DFT results

DFT (PBEsol) run on hexagonal Zr (P63/mmc), under uniaxial tension along [2-1-10], all other stress components relaxed (remark: not checked against measurements) finished: engineering strain corresponding to the ideal tensile strength = 3.8 %